Calculations on the Ta_{Ge} defect in Ni2Ge [P6_3/mmc] (16.7% Ta doping) with r2SCAN meta-GGA yield a lattice parameter a of 4.031 Å, a lattice parameter c of 5.012 Å, a ⟨d_NN⟩ (dopant site, 11-fold coordination) of 2.554 Å and a relative change in volume per atom of 2.208 %.

With r2SCAN meta-GGA, we obtain for vanadium at the W position (next to 4 Ti and 10 W) in Ti2W7 [P-3m1] (on 1 of 28 sublattice sites) a lattice parameter a of 4.475 Å, a lattice parameter c of 8.168 Å, a ⟨d_NN⟩ (dopant site, 14-fold coordination) of 2.906 Å and a relative change in volume per atom of -0.380 %.